PET-MAD-S 1.6 (machine-learned potential) predicts that Ti3Ru (#71) ((001) biaxial strain, ε = -1%) has a lowest optical phonon at the zone centre (negative if imaginary) of 172.6 cm⁻¹.

MACE-MPA-0 (machine-learned potential) gives ZnPbHg2SeTe3 (#25) (lattice fixed to that of ZnCdHg2SeTe3) (remark: without LO-TO splitting) a top optical phonon of 174 cm-1.

HSE06 gives In2AlGaAs2Sb2 (#6) (+3% biaxial (001) strain at constant perpendicular cell length) a theoretical smallest direct gap of 0.209 eV.

r2SCAN predicts that CaRuN (#131) has a volume of 15.8 Å³/atom.

LAK predicts that LiIn2PS2 (I-4m2) has a theoretical smallest direct gap of 2.091 eV.

PET-OMAD-S (machine-learned potential) predicts that RuRhPtAl3 (#38) (+3% biaxial (001) strain at constant perpendicular cell length) has an energy relative to the unstrained cell of 30.90 meV/atom and a mean in-plane stress, positive in tension of 11.46 GPa.

PET-OMAD-S (machine-learned potential) predicts that SrAgSCl (#129) has an elastic constant C44 of 16.98 GPa, a Poisson's ratio (Hill average) of 0.337, a longitudinal speed of sound in a polycrystal of 3.718 km/s, a transverse speed of sound in a polycrystal of 1.843 km/s and an elastic Debye temperature of 220.1 K.

PET-MAD-S 1.6+D3(BJ) (machine-learned potential) predicts that CsH2As (#5) has a lowest optical phonon at the zone centre (negative if imaginary) of 59.76 cm⁻¹.

optB86b-vdW predicts that Zr3Sb (Pmmn) has a density of states within about 0.2 eV of the Fermi level of 0.995 states/eV per atom.

LAK gives ordered In0.25Ga0.75P (#160) a theoretical band gap of 1.89 eV.

PET-MAD-S 1.6+D3(BJ) (machine-learned potential) predicts that Na3LuI6 (#146) has an elastic constant C44 of 8.78 GPa, a Poisson's ratio (Hill average) of 0.315, a longitudinal speed of sound in a polycrystal of 2.379 km/s, a transverse speed of sound in a polycrystal of 1.236 km/s and an elastic Debye temperature of 124.1 K.

LDA predicts that Na2Ca2PAs (#99) has a theoretical smallest direct gap of 1.414 eV.

PET-MAD-S 1.6 (machine-learned potential) gives Ru4RhAg (#187) a lowest optical phonon at the zone centre (negative if imaginary) of 57.66 cm⁻¹.

PBEsol gives Pb4Cd2Se5Te (P-3m1) (remark: doubtful: the gap is so narrow that the bands may be inverted) a hole mass (harmonic mean over directions) of 0.175 m_e.

HSE06 predicts that ordered PdGe0.4Si0.6 (#123) (lattice fixed to that of Ru5Ge2Si3) has a density of states within about 0.2 eV of the Fermi level of 0.239 states/eV per atom.

PBEsol gives SrBeSbH (#156) a bulk modulus of 53 GPa.

optPBE-vdW predicts that ZrNbV4 (#216) (uniaxial strain ∥ [111]: +1%) has a density of states within about 0.2 eV of the Fermi level of 1.794 states/eV per atom, an energy relative to the unstrained cell of 0.158 meV/atom and a uniaxial stress, positive in tension of 0.346 GPa.

vdW-DF2 predicts that Rb3PSe4 (#217) has an energy of formation of -0.98 eV/atom.

HSE06 gives CsCO3 (#167) a shear modulus (Hill average) of 3.55 GPa, a Young's modulus (Hill average) of 9.68 GPa, an elastic constant C11 of 20.25 GPa, an elastic constant C12 of 9.12 GPa, an elastic constant C13 of 9.78 GPa and an elastic constant C33 of 11.94 GPa.

PBEsol gives Na3TaSSe3 (#160) (remark: doubtful) a hole mass (harmonic mean over directions) of 3.938 m_e.

PBEsol predicts that B4N2AsP (#6) (at 4.5 gigapascals) has a volume of 8.8 Å³/atom.

HSE06 gives MnAl2 (#191) (remark: not the ground state) a density of states within about 0.2 eV of the Fermi level of 0.422 states/eV per atom, a spin polarisation near the Fermi level of 0.51 % and a largest spin moment on one atom of 4.146 μB.

PBEsol0 predicts that NaO3At (#161) has a theoretical band gap of 3.09 eV.

r2SCAN+SOC predicts that YScAg4 (#12) ((010) biaxial strain, ε = +1%) has a theoretical band gap of 0.00 eV.